With hybrid DFT (HSE06), we obtain for K$_2$NaRhI$_4$Br$_2$ in C2/m, monoclinic a calculated band-gap energy of 2.27 eV.